Calculated properties

r2SCAN+rVV10 with independent particles and HSE06's gap, where absorption reaches 1 per μm predicts that BaNbF7 in No. 11 (gap: HSE06, wavelength: 589, thickness: 500) (remark: by direct transitions alone, 0.13 eV above the indirect gap) has an absorption onset (α = 1 μm⁻¹) of 7.08 eV. r2SCAN+U predicts that CoTiNb2O8 in No. 5 has a lowest zone-center optical phonon frequency of 79 cm-1. r2SCAN predicts that orthorhombic ZnSnN2 in Pna21 (temperature: 300) has a κL,c(300 K) from DFT (r2SCAN) + phonon BTE of 47.21 W/m-K. r2SCAN gives Tc2OsN in P-6m2 a computed band gap of 0.00 eV. Boltzmann equation in r2SCAN+U gives TaMoO4 in No. 13 (temperature: 300) (remark: without scattering by spins) an isotropically averaged lattice contribution to the thermal conductivity at 300 K (DFT+U, r2SCAN functional) of 17.93 W/m-K, a κ_lat along the lowest-conductivity axis (T = 300 K, BTE, r²SCAN+U) of 14.56 W/m-K and a ratio of maximum to minimum directional lattice thermal conductivity at 300 K from the Boltzmann transport equation with r2SCAN+U of 1.59. HSE06 predicts that Mg3In3As3Se2S in No. 25 has a computed direct gap Eg^dir of 1.19 eV and a crystal density of 4.28 g/cm3. r2SCAN+rVV10 gives AgBiOS in No. 129 a shear modulus of 38 GPa and a Young's modulus (Y) of 101 GPa. r2SCAN+U predicts that NiTa2O6 in No. 150 has a formation enthalpy of -2.77 eV atom⁻¹. r2SCAN+U gives Mn3NbO8 in P2 a volume per atom of 10.1 Å³ per atom. r2SCAN gives YTcRu in No. 46 a shear modulus of 37 GPa and a Young's modulus (Y) of 103 GPa. HSE06 gives NaBaH2F in No. 62 a computed direct gap Eg^dir of 4.14 eV. r2SCAN+U predicts that Nd2Cr3O12 in No. 15 (remark: 4f moments left out) has a net spin moment of 0.00 μB/atom.